Relaxed structures from a DFT study of Ga on Al's site near the interface of Al2O3 on Al0.25Ga0.75N(0001)

They can include metastable forms and reference structures, such as a clean host or a free molecule. Learned potentials proposed many of the starting structures, and made any amorphous part.

A periodic cell (Al141Ga113H8N150O158), relaxed in HSE06:
570
Lattice="11.037 11.47 0 -11.92 11.47 0 -0.3357 -0.4538 23.5157" pbc="T T T"
N -8.432 12.358 0.02
N 3.044 12.358 0.019
N 5.132 14.651 0.049
N 2.526 4.001 0.122
N -0.532 4.795 0.121
N -3.64 5.495 0.075
N 0.797 10.093 0.067
N -6.347 14.648 0.056
N 2.086 15.47 0.123
N -0.971 16.268 0.121
N -4.078 16.968 0.108
N 0.361 21.565 0.072
N 0.353 1.684 0.208
N 4.703 6.294 0.211
N -4.562 8.594 0.191
N 6.912 8.601 0.195
N -0.09 13.155 0.206
N -3.203 13.865 0.162
N 8.279 13.87 0.16
N 4.266 17.762 0.21
N 1.729 7.084 0.287
N -1.443 7.844 0.331
N -7.535 9.331 0.257
N 3.94 9.332 0.259
N -2.369 10.921 0.333
N 9.11 10.925 0.333
N -5.39 11.633 0.327
N 6.088 11.637 0.326
N 1.291 18.554 0.288
N -1.875 19.32 0.336
Al -6.751 12.929 0.734
Al 4.726 12.932 0.731
Ga -9.74 13.651 0.727
Ga 1.737 13.651 0.727
Ga -4.579 15.177 0.701
Ga 6.902 15.19 0.692
Ga -1.006 3.007 0.757
Ga 1.218 5.256 0.808
Ga -1.912 6 0.812
Ga -4.944 6.764 0.784
Ga 6.523 6.777 0.79
Ga -8.914 10.627 0.765
Ga 2.559 10.627 0.763
Ga -0.527 11.341 0.811
Ga -1.449 14.477 0.754
Ga -7.604 15.934 0.771
Ga 3.876 15.936 0.772
Ga 0.78 16.726 0.81
Ga -2.337 17.479 0.821
Ga -0.967 22.812 0.813
Al 3.479 7.578 0.854
Ga 0.35 8.355 0.856
Ga -2.817 9.093 0.903
Ga 8.662 9.097 0.901
Al -5.818 9.836 0.866
Al 5.655 9.842 0.869
Al -3.642 12.185 0.889
Al 7.836 12.191 0.887
Al 3.043 19.046 0.852
Ga -0.083 19.828 0.862
N -0.969 2.971 2.711
N 4.309 4.492 2.732
N -4.962 6.8 2.74
N 6.515 6.801 2.742
N 3.391 7.563 2.74
N -8.932 10.671 2.726
N 2.544 10.671 2.725
N -6.755 12.864 2.679
N 4.722 12.866 2.677
N -9.772 13.641 2.704
N 1.705 13.641 2.704
N -1.411 14.442 2.709
N -4.528 15.197 2.696
N 6.95 15.197 2.692
N 3.868 15.962 2.731
N 2.952 19.032 2.739
N 1.233 5.304 2.762
N -1.873 6.014 2.768
N 0.386 8.309 2.798
N -2.76 9.091 2.819
N 8.718 9.092 2.819
N -5.825 9.891 2.752
N 5.652 9.893 2.754
N -0.537 11.372 2.754
N 10.943 11.372 2.756
N -3.685 12.153 2.766
N 7.793 12.154 2.765
N 0.793 16.774 2.763
N -2.312 17.486 2.771
N -0.052 19.78 2.802
Ga 2.543 3.977 3.347
Al -5.424 11.653 3.342
Al 6.054 11.656 3.341
Al -8.483 12.403 3.34
Al 2.995 12.403 3.339
Ga -6.289 14.665 3.323
Ga 5.191 14.665 3.322
Ga 2.102 15.447 3.347
Ga 0.36 1.7 3.357
Ga -0.535 4.748 3.383
Ga -3.653 5.503 3.359
Ga 4.745 6.285 3.356
Al 1.675 7.046 3.377
Ga -1.416 7.807 3.385
Ga -4.532 8.579 3.408
Ga 6.947 8.582 3.409
Ga -7.616 9.368 3.351
Ga 3.86 9.369 3.351
Ga 0.802 10.118 3.4
Ga -2.321 10.889 3.395
Ga 9.157 10.891 3.395
Ga -0.083 13.169 3.356
Ga -3.19 13.946 3.357
Ga 8.287 13.947 3.356
Ga -0.975 16.217 3.385
Ga -4.094 16.975 3.36
Ga 4.306 17.755 3.354
Al 1.236 18.516 3.379
Ga -1.856 19.28 3.387
Ga 0.363 21.589 3.402
N -5.402 11.649 5.243
N 6.076 11.65 5.243
N 0.309 1.723 5.315
N -2.699 2.477 5.316
N 2.54 3.977 5.3
N -0.555 4.707 5.343
N -3.671 5.544 5.314
N -6.687 6.315 5.312
N 4.791 6.315 5.313
N 1.661 7.036 5.277
N -1.447 7.838 5.336
N -7.643 9.388 5.302
N 3.835 9.388 5.302
N -10.657 10.128 5.347
N 0.821 10.128 5.345
N -2.309 10.839 5.348
N 9.169 10.84 5.348
N -8.519 12.368 5.258
N 2.959 12.368 5.257
N -0.133 13.193 5.314
N -3.14 13.947 5.316
N -6.279 14.685 5.282
N 5.199 14.685 5.281
N 2.099 15.447 5.3
N -0.996 16.177 5.344
N -4.112 17.015 5.314
N 1.22 18.506 5.278
N -1.888 19.309 5.337
N -4.494 8.562 5.359
N 6.985 8.563 5.359
Ga 2.093 2.193 5.946
Al -0.978 2.958 5.947
Ga -4.067 3.734 5.917
Ga 4.316 4.507 5.891
Ga -1.878 6.026 5.922
Al -4.951 6.806 5.91
Al 6.527 6.807 5.91
Ga -8.052 7.582 5.916
Ga 3.425 7.583 5.916
Ga 0.344 8.328 5.937
Al -2.747 9.086 5.932
Al 8.731 9.087 5.932
Ga -5.85 9.869 5.914
Ga 5.628 9.87 5.914
Al -8.93 10.633 5.925
Al 2.547 10.633 5.925
Ga -3.637 12.15 5.925
Ga 7.841 12.151 5.925
Ga -6.748 12.9 5.901
Ga 4.73 12.9 5.901
Ga 1.651 13.663 5.945
Al -1.419 14.428 5.947
Ga -4.508 15.204 5.917
Ga 3.875 15.977 5.891
Ga -2.319 17.497 5.922
Ga -0.097 19.798 5.938
Ga -0.093 -0.08 5.963
Ga 1.219 5.254 5.95
Ga -0.534 11.39 5.963
Ga 0.779 16.724 5.951
N 4.269 4.497 7.832
N -4.946 6.808 7.798
N 6.532 6.808 7.798
N -2.727 9.1 7.828
N 8.752 9.1 7.828
N -8.913 10.608 7.826
N 2.565 10.609 7.825
N 3.827 15.967 7.832
N -0.059 -0.049 7.921
N 2.057 2.229 7.924
N -0.981 2.906 7.858
N -4.042 3.702 7.87
N 1.25 5.227 7.927
N -1.862 6.013 7.864
N -8.047 7.623 7.869
N 3.431 7.624 7.869
N 0.347 8.317 7.886
N -5.894 9.878 7.862
N 5.584 9.878 7.862
N -0.5 11.42 7.92
N -3.637 12.177 7.884
N 7.842 12.177 7.884
N -6.761 12.917 7.852
N 4.717 12.917 7.852
N 1.615 13.699 7.923
N -1.422 14.376 7.859
N -4.484 15.172 7.87
N 0.809 16.697 7.927
N -2.303 17.483 7.864
N -0.094 19.787 7.886
Ga -6.721 6.299 8.414
Ga 4.757 6.3 8.413
Ga -4.518 8.619 8.438
Ga 6.96 8.62 8.437
Ga -6.294 14.706 8.438
Ga 5.184 14.707 8.438
Al 0.329 1.691 8.542
Al -2.731 2.45 8.458
Al 2.571 3.971 8.478
Ga -0.572 4.719 8.504
Ga -3.639 5.524 8.466
Ga 1.678 7.054 8.506
Ga -1.422 7.794 8.504
Al -7.622 9.38 8.467
Al 3.856 9.38 8.467
Ga -10.67 10.096 8.535
Ga 0.808 10.096 8.535
Ga -2.285 10.887 8.499
Ga 9.194 10.888 8.499
Ga -5.42 11.663 8.5
Ga 6.058 11.664 8.5
Ga -8.525 12.393 8.508
Ga 2.953 12.393 8.509
Al -0.112 13.161 8.542
Al -3.172 13.92 8.458
Al 2.13 15.441 8.478
Ga -1.014 16.19 8.504
Ga -4.08 16.994 8.467
Ga 1.237 18.524 8.506
Ga -1.863 19.265 8.504
N -2.702 2.472 10.341
N -6.709 6.279 10.334
N 4.77 6.279 10.333
N -3.143 13.942 10.341
N 2.652 3.981 10.389
N -3.668 5.538 10.415
N -4.54 8.7 10.372
N 6.939 8.7 10.372
N -7.624 9.415 10.364
N 3.854 9.415 10.364
N -2.263 10.885 10.446
N 9.215 10.884 10.447
N -6.316 14.741 10.374
N 5.162 14.742 10.374
N 2.211 15.451 10.389
N -4.109 17.008 10.415
N 0.304 1.683 10.494
N -0.603 4.7 10.475
N 1.695 7.029 10.48
N -1.416 7.761 10.451
N -10.628 10.044 10.5
N 0.851 10.044 10.501
N -5.458 11.677 10.462
N 6.02 11.678 10.462
N -8.552 12.362 10.478
N 2.926 12.363 10.479
N -0.137 13.153 10.493
N -1.044 16.17 10.475
N 1.253 18.5 10.48
N -1.858 19.231 10.451
Ga -4.074 3.717 10.915
Ga 1.234 5.201 10.888
Ga -4.515 15.187 10.914
Ga 0.793 16.671 10.888
Al -1.021 2.934 11.04
Al 4.384 4.562 10.984
Ga -4.974 6.868 10.958
Ga 6.505 6.868 10.958
Ga -7.982 7.599 10.969
Ga 3.497 7.598 10.969
Ga -2.73 9.108 10.998
Ga 8.748 9.108 10.999
Al -5.885 9.91 10.986
Al 5.594 9.909 10.985
Ga -6.796 12.984 11.024
Ga 4.682 12.985 11.025
Al -1.462 14.404 11.04
Al 3.942 16.033 10.985
Ga 2.085 2.231 11.064
Ga 0.341 8.256 11.143
Al -8.925 10.601 11.107
Al 2.554 10.602 11.108
Ga -3.637 12.16 11.054
Ga 7.841 12.16 11.054
Ga 1.644 13.701 11.064
Ga -0.101 19.726 11.143
Ga -1.94 6.012 11.169
Ga -11.979 11.287 11.181
Ga -0.499 11.287 11.181
Ga -2.381 17.482 11.17
H -3.598 12.189 12.593
H 7.879 12.19 12.593
O 1.156 4.989 12.718
O 6.607 7.35 12.722
O -4.872 7.352 12.722
O -6.147 9.91 12.726
O 5.335 9.908 12.726
O -4.584 14.834 12.746
O 6.895 14.836 12.747
O -7.181 16.23 12.749
O 0.716 16.46 12.718
O -7.595 7.482 12.771
O 3.885 7.481 12.77
O -2.402 8.959 12.82
O -7.18 13.488 12.843
O 4.298 13.492 12.844
O 4.297 16.232 12.751
O -2.845 20.429 12.821
O -1.073 2.977 12.866
O -8.888 10.783 12.902
O 2.594 10.786 12.905
O -1.513 14.447 12.866
O 1.878 2.427 12.987
O -2.473 6.113 13.004
O 0.239 7.873 13.046
O -0.237 10.726 12.987
O 1.438 13.899 12.987
O -2.912 17.582 13.005
O -0.202 19.343 13.046
O -0.681 22.196 12.988
Al -3.314 7.648 13.555
Al -6.227 14.849 13.624
Al 5.252 14.852 13.625
Al -3.755 19.117 13.556
Al -2.721 2.849 13.747
Al 0.512 3.561 13.664
Al -6.151 8.297 13.691
Al 5.33 8.294 13.692
Al -3.162 14.317 13.746
Al 0.071 15.032 13.664
Al 4 6.04 13.793
Al 0.838 6.37 13.783
Al -7.316 10.738 13.834
Al 4.168 10.734 13.831
Al 3.558 17.512 13.794
Al 0.398 17.841 13.783
Al -0.896 9.193 13.942
Al -1.339 20.661 13.944
Al -8.592 13.626 13.979
Al 2.886 13.63 13.981
Al -10.335 11.148 14.186
Al 1.144 11.15 14.187
O -0.365 5.353 14.593
O 2.415 6.168 14.642
O -3.221 12.747 14.621
O 8.257 12.748 14.62
O -0.804 16.824 14.595
O 1.974 17.64 14.645
Al -2.145 5.704 14.791
O -4.505 8.563 14.752
O 6.974 8.561 14.752
O -6.364 11.866 14.815
O 5.111 11.869 14.812
O -7.765 14.992 14.841
O 3.715 14.994 14.845
Al -2.585 17.174 14.794
O -6.368 6.782 14.911
O 5.111 6.78 14.91
O -7.23 9.307 14.865
O 4.252 9.306 14.864
O -2.451 3.955 15.048
O -1.882 7.599 14.986
O -8.806 12.145 14.983
O 2.668 12.153 14.989
O -2.894 15.425 15.044
O -2.321 19.071 14.986
O 0.451 0.796 15.067
O 0.751 9.645 15.121
O -1.992 10.193 15.112
O 9.486 10.194 15.113
O 0.007 12.267 15.064
O -5.221 14.376 15.079
O 6.258 14.379 15.079
O 0.31 21.114 15.122
Al -1.744 11.915 15.258
Al 9.735 11.916 15.257
O 0.843 3.35 15.397
Al -4.865 12.552 15.433
Al 6.612 12.552 15.43
O 0.405 14.82 15.397
O -3.953 5.851 15.531
O -4.394 17.32 15.534
Al -3.461 9.54 15.837
Al 8.017 9.54 15.836
Al -4.962 7.24 16.004
Al 6.517 7.238 16.006
Al -3.973 4.137 16.18
Al -4.416 15.605 16.18
Al -0.117 4.74 16.325
Al -0.555 16.209 16.326
Al 2.361 6.345 16.413
O -4.195 11.008 16.406
O 7.28 11.008 16.402
Al -7.394 12.217 16.351
Al 4.081 12.22 16.35
Al 1.921 17.816 16.416
Al 0.554 1.93 16.555
Al -7.445 9.026 16.553
Al 4.034 9.027 16.553
Al 0.114 13.398 16.555
Al -7.568 15.322 16.583
Al 3.916 15.326 16.587
O -8.96 8.098 16.728
O 2.52 8.097 16.725
O -1.162 1.286 16.776
O -1.729 5.688 16.818
Al 0.992 9.102 16.77
O -1.602 12.751 16.778
O -2.167 17.158 16.812
Al 0.55 20.574 16.771
O 0.744 6.143 16.856
Al -1.831 7.468 16.905
O 0.306 17.608 16.866
Al -2.271 18.939 16.908
O -3.488 8.172 16.976
O -5.76 12.799 17.033
O 5.719 12.802 17.029
O -3.928 19.643 16.977
O -8.103 13.725 17.124
O 3.383 13.73 17.134
O -6.165 7.945 17.222
O 5.314 7.945 17.221
O -5.992 15.878 17.224
O 5.493 15.882 17.23
O 3.266 5.105 17.282
O -0.67 8.772 17.299
O -7.523 10.656 17.298
O 3.956 10.658 17.296
O 2.833 16.581 17.286
O -1.112 20.246 17.3
O -0.202 3.413 17.552
O -0.64 14.88 17.551
O -2.985 3.701 17.666
O -3.42 15.166 17.658
Al -1.864 2.383 17.95
Al -4.748 11.751 17.929
Al 6.727 11.753 17.924
O -10.406 12.798 17.999
O 1.074 12.794 17.996
Al -2.301 13.85 17.952
O -9.915 9.801 18.362
O 1.563 9.801 18.359
Al -2.838 16.711 18.549
Al -2.398 5.242 18.557
O 8.051 12.569 18.645
O -3.427 12.57 18.65
Al -8.666 13.699 18.8
Al 2.822 13.702 18.809
O -1.754 7.113 18.861
Al -6.416 7.584 18.944
Al 5.061 7.585 18.943
O -2.191 18.579 18.854
Al -1.2 9.206 18.972
Al -6.047 16.014 19.046
Al 5.446 16.015 19.05
Al -1.639 20.681 18.973
O -5.576 10.704 19.088
O 5.9 10.711 19.085
Al -10.398 11.383 19.101
Al 1.079 11.382 19.099
O 2.099 3.59 19.215
Al 2.916 5.221 19.24
O -2.796 10.013 19.221
O 8.685 10.016 19.23
Al -7.396 10.568 19.213
Al 4.082 10.568 19.212
O -0.633 10.919 19.182
O 1.666 15.061 19.211
Al 2.484 16.69 19.243
O -1.075 22.396 19.181
Al 0.272 3.366 19.337
O 4.635 5.922 19.294
O -7.741 8.73 19.266
O 3.734 8.732 19.262
Al -0.163 14.832 19.334
O 4.206 17.389 19.301
O 1.674 6.565 19.35
O 1.24 18.032 19.36
O -0.925 2.064 19.479
O -0.839 4.843 19.497
Al 1.938 8.367 19.526
O -8.526 11.993 19.47
O 2.954 11.993 19.471
O -1.354 13.524 19.476
O -7.146 14.654 19.516
O 4.344 14.664 19.532
O -1.276 16.31 19.495
O -4.405 16.597 19.537
Al 1.497 19.836 19.529
O -3.953 5.116 19.576
Al -2.072 11.858 19.567
Al 9.404 11.863 19.568
Al -0.191 6.573 19.695
Al -4.373 9.602 19.729
Al 7.103 9.614 19.733
Al -0.63 18.04 19.692
O -4.995 8.015 19.814
O 6.473 8.031 19.819
O 0.112 8.428 19.959
O -0.331 19.896 19.958
O -10.34 11.126 21.021
O 1.139 11.121 21.019
O 0.536 3.525 21.221
O 3.015 5.05 21.174
O -7.502 10.529 21.192
O 3.976 10.527 21.192
O -5.218 13.469 21.233
O 6.267 13.475 21.23
O 0.112 14.996 21.217
O 2.601 16.507 21.175
O -9.438 8.59 21.348
O 2.039 8.584 21.347
O -2.636 11.985 21.292
O 8.846 12.003 21.294
O -8.523 13.672 21.433
O 2.962 13.67 21.431
Al -6.712 14.316 21.408
Al 4.778 14.326 21.418
O -6.195 16.129 21.411
O 5.344 16.15 21.428
O -2.552 3.766 21.482
Al -3.897 5.043 21.517
O -0.674 6.284 21.459
O -4.251 9.671 21.5
O 7.219 9.697 21.504
Al 2.736 11.843 21.549
O -2.939 15.171 21.464
O -1.114 17.752 21.459
O -3.471 6.84 21.611
O -6.666 7.556 21.604
O 4.809 7.558 21.608
O -1.462 9.19 21.631
Al 0.467 9.516 21.63
Al -8.743 11.844 21.55
Ga -4.328 16.506 21.562
O -3.895 18.385 21.609
O -1.891 20.682 21.636
Al 0.03 20.995 21.635
Al -0.894 4.463 21.719
Al -1.319 15.927 21.716
Al 2.229 3.556 21.751
Al -4.864 7.989 21.76
Al 6.608 8.013 21.763
Al -3.598 13.485 21.778
Al 7.883 13.51 21.78
Al 1.8 15.023 21.754
Al 4.438 5.817 21.858
Al -7.816 8.922 21.905
Al 3.658 8.923 21.907
Al 4.02 17.281 21.858
Al -1.86 7.455 22.02
Al -2.738 10.385 22.029
Al 8.74 10.4 22.028
Al -2.279 18.945 22.024
H 0.01 1.209 22.704
H -0.431 12.679 22.703
H 1.364 6.653 22.784
H -5.697 11.16 22.818
H 5.783 11.161 22.818
H 0.925 18.125 22.785
